Formula & Space group & Case & Functional & Result \\
\hline
tetragonal TiH$_{2}$ & - & +1% biaxial strain in the (110) plane & r2SCAN meta-GGA & density of states within about 0.2 eV of the Fermi level 0.363 states/eV per atom; mean Fermi velocity 2.457 10⁵ m/s; energy relative to the unstrained cell 0.314 meV/atom; mean in-plane stress, positive in tension 0.331 GPa \\
ordered Ba$_{0.5}$Ca$_{0.5}$Pd$_{2}$As$_{2}$ & I4/mmm & - & MS2 & density of states within about 0.2 eV of the Fermi level 0.317 states/eV per atom \\
In2NP & R3m & - & DFT (PBEsol) & density of states within about 0.2 eV of the Fermi level 0.128 states/eV per atom \\
Ti$_{7}$Nb$_{2}$ & P$\bar{6}$m2 & -1.6% uniaxial strain along [0001] & DFT (PBE) & density of states within about 0.2 eV of the Fermi level 1.303 states/eV per atom; energy relative to the unstrained cell 3.356 meV/atom; uniaxial stress, positive in tension -3.364 GPa \\